DFT results

crystal	symmetry	functional	remark	result
Zn$_2$GeSiAs$_4$	I$\bar{4}$	DFT (r2SCAN)	-	ω$_{max}$ 399 cm⁻¹; highest longitudinal-optic mode frequency at the Brillouin zone centre 391 cm⁻¹; average phonon frequency ⟨ω⟩ 196 cm⁻¹; Debye temp. (from avg. phonon frequency) 376 K; width of the largest phonon bandgap 96 cm⁻¹; zero-point energy (ZPE) 36.4 meV/atom
Ba$_2$YInO$_5$	Cmc2$_1$	DFT (r2SCAN)	-	ω$_{max}$ 588 cm⁻¹; highest longitudinal-optic mode frequency at the Brillouin zone centre 577 cm⁻¹; average phonon frequency ⟨ω⟩ 255 cm⁻¹; Debye temp. (from avg. phonon frequency) 489 K; width of the largest phonon bandgap 0 cm⁻¹; zero-point energy (ZPE) 47.4 meV/atom
RbBiS$_2$	R$\bar{3}$m	r2SCAN+rVV10	-	ω$_{max}$ 269 cm⁻¹; highest longitudinal-optic mode frequency at the Brillouin zone centre 269 cm⁻¹; average phonon frequency ⟨ω⟩ 132 cm⁻¹; Debye temp. (from avg. phonon frequency) 254 K; width of the largest phonon bandgap 0 cm⁻¹; zero-point energy (ZPE) 24.6 meV/atom
ErScS3	Pnma	DFT (r2SCAN)	-	ω$_{max}$ 406 cm⁻¹; highest longitudinal-optic mode frequency at the Brillouin zone centre 406 cm⁻¹; average phonon frequency ⟨ω⟩ 206 cm⁻¹; Debye temp. (from avg. phonon frequency) 394 K; width of the largest phonon bandgap 0 cm⁻¹; zero-point energy (ZPE) 38.2 meV/atom
Cu2MgSiTe4	I-42m	r2SCAN+rVV10	-	ω$_{max}$ 370 cm⁻¹; highest longitudinal-optic mode frequency at the Brillouin zone centre 370 cm⁻¹; average phonon frequency ⟨ω⟩ 155 cm⁻¹; Debye temp. (from avg. phonon frequency) 298 K; width of the largest phonon bandgap 70 cm⁻¹; zero-point energy (ZPE) 28.9 meV/atom
Sr$_6$BiFe(BO$_3$)$_6$	R$\bar{3}$	r2SCAN+U	-	ω$_{max}$ 1358 cm⁻¹; highest longitudinal-optic mode frequency at the Brillouin zone centre 1346 cm⁻¹; average phonon frequency ⟨ω⟩ 460 cm⁻¹; Debye temp. (from avg. phonon frequency) 882 K; width of the largest phonon bandgap 235 cm⁻¹; zero-point energy (ZPE) 85.5 meV/atom
Nb$_9$MoO$_{25}$	C2	r2SCAN+U	may be too low, without LO-TO splitting	ω$_{max}$ 961 cm⁻¹
Hf$_2$Se$_3$S	Pmn2$_1$	r2SCAN+rVV10	-	ω$_{max}$ 301 cm⁻¹; highest longitudinal-optic mode frequency at the Brillouin zone centre 301 cm⁻¹; average phonon frequency ⟨ω⟩ 158 cm⁻¹; Debye temp. (from avg. phonon frequency) 304 K; width of the largest phonon bandgap 0 cm⁻¹; zero-point energy (ZPE) 29.4 meV/atom